Simulation summary

Formula, Symmetry, System, Theory, Remark, Result
monoclinic ZrICl, #12, "2D form, 1L", HSE06+D3, -, average nearest-neighbor distance 2.742 Å; vertical height h between the lowest and highest atoms 4.429 Å; length of lattice vector a 3.552 Å; lattice parameter b 6.380 Å
rhombohedral CdCN2, #166, "point defect Ge(N), 6.25% Ge doping", r²SCAN+rVV10, -, net spin magnetization integrated over the cell 0.976 μ_B; maximum local spin moment 0.085 μ_B
monoclinic Y3Au4Ga2(010) surface, #12, slab thickness = 4.5 Å, r²SCAN, -, DOS near EF (about ±0.2 eV) 0.798 states/eV per atom
tetragonal ScRhPtIn, #119, -, GGA-PBEsol, -, formation enthalpy -0.89 eV/atom
monoclinic Zn4Si3GeAs8, #5, -, SevenNet-l3i5 (machine-learned potential), -, bulk elastic modulus 59 GPa
trigonal AuSnSb, #156, "neutral point defect Vac(Au), 27-atom cell, μi = μi(pure element)", HSE, doubtful: it includes the strain energy of another functional's geometry, ΔEf 0.62 eV
trigonal CaAu2AgAl2(11-20) surface, #164, slab thickness = 6.6 Å, rMS-RPBEl, doubtful: it includes the strain energy of another functional's geometry, surface formation energy 1.03 J m⁻²
hexagonal ZrNb3N4(11-20) surface, #187, slab thickness = 7.5 Å, HSE, -, calculated bandgap energy 0.00 eV
monoclinic MgSc2In, #12, -, r²SCAN+D3(BJ)-ATM, -, cell volume per atom 22.1 Å³/atom
monoclinic MnCoFe6Pd2Ni2, #6, -, GGA-PBEsol, doubtful, formation enthalpy 0.04 eV/atom
tetragonal Fe4Rh5Cu, #123, -, GGA-PBEsol, -, shear sound speed (polycrystalline) 2.919 km s⁻¹; Debye temperature ΘD from the average sound velocity 414.5 K
Sn2NiF6, P-3, "(10-10) surface, 20.3 Å film", GGA-PBEsol, -, total magnetic moment per atom 0.22 μB/atom